Computed values

With r²SCAN, we obtain for the (010) surface of monoclinic yttrium zirconium oxide (Y2Zr2O7) in C2/m (14.1 Å film) an ionization potential of 5.91 eV.

Calculations on the trigonal Al4N3P(11-20) surface in P3m1 (8.2 Å film) with GGA-PBEsol yield an ionization potential of 4.50 eV.

With r²SCAN, we obtain for the monoclinic CdCu2S3SeSi(010) surface in Cm (7.7 Å film) an ionization potential of 5.84 eV.

With HSE06, we obtain for the tetragonal CdK2SiTe4(100) surface in I-42m (12.7 Å film) an ionization potential of 5.79 eV.

With EV93, we obtain for the (100) surface of tetragonal strontium aluminum bismuth oxide (Sr2AlBiO6) in I4/m (5.6 Å film) an ionization potential of 4.54 eV.

Calculations on a (010)-oriented film of potassium sodium gallium arsenide (K2NaGaAs2) (about 7 Å thick, with Cs for the outermost K) with vdW-DF-cx yield an ionization potential of 1.12 eV.

Calculations on the (311) surface of cubic neptunium oxide (NpO2) in Fm-3m (8.0 Å film) with r²SCAN (remark: doubtful: the cell isn't fully relaxed) yield an ionization potential of 3.51 eV.

Calculations on the (11-20) surface of trigonal calcium magnesium copper phosphide (CaMgCu2P2) in P-3m1 (7.9 Å film) with GGA-PBEsol yield an ionization potential of 3.47 eV.

With PBEsol+D3, we obtain for the (001) surface of RbSb2Se4 in P-1 (9.3 Å film) an ionization potential of 4.95 eV.

Calculations on the (110) surface of monoclinic strontium technetium oxide (SrTcO3) in C2/m (10.4 Å film) with MGGAC yield an ionization potential of 3.94 eV.

With r²SCAN, we obtain for the (11-20) surface of rhombohedral scandium indium selenide (ScInSe2) in R3m (5.7 Å film) an ionization potential of 4.96 eV.

With HSE06, we obtain for the (010) surface of Ba2GaSnAs in P21/m (6.9 Å film) an ionization potential of 3.50 eV.

Calculations on the (10-10) surface of BaCoO2 in P3121 (11.5 Å film) with r²SCAN (remark: doubtful: the cell isn't fully relaxed) yield an ionization potential of 2.90 eV.

With r²SCAN, we obtain for the double perovskite Ba2CaO6Te(110) surface (11.8 Å film) an ionization potential of 5.52 eV.

With r²SCAN, we obtain for the (001) surface of tetragonal cadmium arsenide (CdAs2) in P4_12_12 (5.1 Å film) an ionization potential of 4.82 eV.

With r2SCAN+D4, we obtain for the double perovskite BiLuO6Sr2(010) surface (5.9 Å film) an ionization potential of 5.02 eV.

With r²SCAN, we obtain for the (100) surface of In4GaAsSb4 in I-4m2 (6.7 Å film) an ionization potential of 4.75 eV.

With GGA-PBEsol, we obtain for the (11-20) surface of rhombohedral bismuth gallium oxide (BiGaO3) in R-3 (10.3 Å film) an ionization potential of 6.06 eV.

Calculations on the (11-20) surface of trigonal barium iridium aluminum oxide (BaIrAlO6) in P312 (5.1 Å film) with HSEsol yield an ionization potential of 6.99 eV.

Calculations on the perovskite BiInO3(010) surface in Pna2_1 (8.4 Å film) with r2SCAN+D3(BJ) yield an ionization potential of 5.87 eV.

Calculations on the tetragonal Pb2SeTe(001) surface in I4_1/amd (9.4 Å film) with r²SCAN yield an ionization potential of 4.57 eV.

With r²SCAN, we obtain for the monoclinic CsHSe(110) surface in P2_1/m (10.8 Å film) an ionization potential of 4.42 eV.

Calculations on the (100) surface of AgCuIn2Te4 in I-42m (6.3 Å film) with HSE06 yield an ionization potential of 5.54 eV.

Calculations on the (100) surface of BaCaCdSb2 in Cmc21 (9.4 Å film) with LDA yield an ionization potential of 4.01 eV.

With HSE06, we obtain for the (110) surface of tetragonal lithium aluminum telluride (LiAlTe2) in I-42d (6.7 Å film) an ionization potential of 6.14 eV.

With r²SCAN, we obtain for the trigonal N2SeTh2(11-20) surface in P-3m1 (4.0 Å film) an ionization potential of 4.16 eV.

Calculations on the orthorhombic Ca2N3P(001) surface in Cmce (5.6 Å film) with TM yield an ionization potential of 4.04 eV.

Calculations on the (11-20) surface of trigonal strontium magnesium fluoride (SrMg2F6) in P-31m (10.5 Å film) with GAM yield an ionization potential of 8.29 eV.

With rVV10, we obtain for a sheet of BiSbSe3 in Pmn21 (3 layers) (remark: doubtful) an ionization potential of 5.16 eV.

With r²SCAN, we obtain for the (111) surface of cubic cesium uranium bromide (Cs2UBr6) in Fm-3m (19.1 Å film) (remark: doubtful: the run may have ended in a false, metastable or unconverged electronic or spin state) an ionization potential of 4.64 eV.

Calculations on the tetragonal Cl2Cs2F4Pt(100) surface in I4/mmm (7.0 Å film) with GGA-PBEsol yield an ionization potential of 6.65 eV.

Calculations on the tetragonal AsInO4(100) surface in I4_1/amd (10.3 Å film) with WC yield an ionization potential of 7.71 eV.